Computed values

crystal  space group  system  theory  remark  maximum zone-center phonon frequency (no LO-TO splitting) [cm⁻¹]
GaIn<sub>4</sub>Sb<sub>5</sub>  Imm2  -  r2SCAN  without LO-TO splitting  202
D019 SnNi<sub>3</sub>  -  -1.6% biaxial strain in the (10-10) plane  HSE06  without LO-TO splitting  283
BaSr2O3  Immm  -  rigid-ion Morse (force field)  without LO-TO splitting  410
ZnCd<sub>3</sub>Se<sub>4</sub>  Amm2  +3.6% shear strain between [010] and [100]  r2SCAN  without LO-TO splitting  194
SnIrCuS<sub>4</sub>  Imma  -  r2SCAN  without LO-TO splitting  388
Ga<sub>3</sub>RuCaLi  R3m  +1.5% biaxial strain in the (0001) plane, other dimensions held  r2SCAN  without LO-TO splitting  345
Ag2ZnSiS4  I-4  -  r2SCAN  without LO-TO splitting  496
Zn<sub>4</sub>Hg<sub>4</sub>S<sub>7</sub>Se  P3m1  -  PBEsol  without LO-TO splitting  330